Computed values

[HISS] FH3K4 [I4/mmm, No. 139], at 3 gigapascals: calculated band gap = 5.4 eV
[HSE06] Mg4SSe2Te [P-4m2, No. 115]: calculated Eg^dir = 3.037 eV